N₂ on CO-precovered Ru(0001) (7.9 CO/nm²), 1.02 nm² cell by r²SCAN+rVV10//rev-vdW-DF2 (remark: the same calculation in rev-vdW-DF2 missed its lab check on clean surfaces) -> adsorption energy E_ads (negative = bound) -0.63 eV, shift in adsorption energy vs. the clean surface (positive if weaker) 0.21 eV
HfCl₄ on clean Rh(111), coverage 1.01 per nm², intact by vdW-DF2 (remark: the same calculation in r2SCAN+rVV10 missed its lab check) -> adsorption energy (negative if bound) -1.21 eV